At the HSE06 hybrid DFT level, monoclinic Li2UNbO6 (space group No. 14) shows a theoretical band gap Eg of 3.28 eV.
According to r2SCAN meta-GGA, cubic NbVW2 (space group No. 216) has a volume per atom of 15.7 Å³ per atom.
According to r2SCAN meta-GGA, V2RhC (space group R-3m) has a bulk modulus B of 256 GPa.
At the r2SCAN+rVV10 level, tetragonal Cs2BaI2Cl2 (space group No. 139) shows an electron band mass of 0.38 mₑ.
According to r2SCAN meta-GGA, ZnS (space group P3m1) has an average Bader volume of Zn of 13.1 Å^3 and an average Bader volume of S of 26.0 Å^3.
At the r2SCAN meta-GGA level, orthorhombic Ce5P4S (space group No. 71) shows a worst-axis resistivity scaling figure of merit ρ0 × λ of 44.5 ×10⁻¹⁶ Ω m² and a degree of spin polarization of the current of -38 %.
According to r2SCAN meta-GGA, tetragonal CaRh2Cu4 (space group No. 139) has an enthalpy of formation of -0.11 eV atom⁻¹.
At the r2SCAN meta-GGA level, MgIr2Zn3Si2 (space group P3m1) shows a density of states at the Fermi level with spin-orbit coupling of 0.17 per eV per atom and a SOC-corrected cohesive energy of 4.03 eV atom⁻¹.